Computed values

PBEsol run on MgTiN2 (space group R-3m) finished: ε_inf = 11.61, lowest zone-center optical phonon frequency = 49 cm-1, max. Gamma-point phonon frequency (incl. LO/TO splitting) = 687 cm-1
r2SCAN run on zircon-type ScVO4 (space group I4_1/amd) finished: ε_inf = 4.66, lowest zone-center optical phonon frequency = 104 cm-1, max. Gamma-point phonon frequency (incl. LO/TO splitting) = 975 cm-1
r2SCAN run on HoTaO4 (space group C2/c) finished: ε_inf = 4.32, lowest zone-center optical phonon frequency = 107 cm-1, max. Gamma-point phonon frequency (incl. LO/TO splitting) = 829 cm-1
r2SCAN run on spinel ZnIn2O4 (space group Fd-3m) finished: ε_inf = 4.22, lowest zone-center optical phonon frequency = 80 cm-1, max. Gamma-point phonon frequency (incl. LO/TO splitting) = 595 cm-1
HSE06, on the structure from r2SCAN run on CaMo2O4 (space group I-4m2) finished: ε_inf = 6.32
HSE06 run on NiSnO3 (space group R-3) finished: ε_inf = 4.17, lowest zone-center optical phonon frequency = 150 cm-1, max. Gamma-point phonon frequency (incl. LO/TO splitting) = 672 cm-1
HSE06 run on Sr2MgTeO6 (space group C2/m) finished: ε_inf = 3.35, lowest zone-center optical phonon frequency = 45 cm-1, max. Gamma-point phonon frequency (incl. LO/TO splitting) = 787 cm-1
HSE06 run on AlSiCN (space group P3m1) finished: ε_inf = 5.25, lowest zone-center optical phonon frequency = 256 cm-1, max. Gamma-point phonon frequency (incl. LO/TO splitting) = 994 cm-1
r2SCAN run on tetragonal LaVO4 (space group I41/amd) finished: ε_inf = 3.91, lowest zone-center optical phonon frequency = 84 cm-1, max. Gamma-point phonon frequency (incl. LO/TO splitting) = 942 cm-1
HSE06, on the structure from r2SCAN+U run on SrNi2(AsO4)2 (space group R-3) finished: ε_inf = 3.39
r2SCAN run on corundum-type Mg4Nb2O9 finished: ε_inf = 3.80, lowest zone-center optical phonon frequency = 87 cm-1, max. Gamma-point phonon frequency (incl. LO/TO splitting) = 809 cm-1, mean wavenumber of the polar vibrational modes = 311 cm-1
HSE06, on the structure from r2SCAN+U run on wolframite-type MnMoO4 finished: ε_inf = 5.56
r2SCAN run on BaZnO2 (space group P3121) finished: ε_inf = 3.87, lowest zone-center optical phonon frequency = 76 cm-1, max. Gamma-point phonon frequency (incl. LO/TO splitting) = 629 cm-1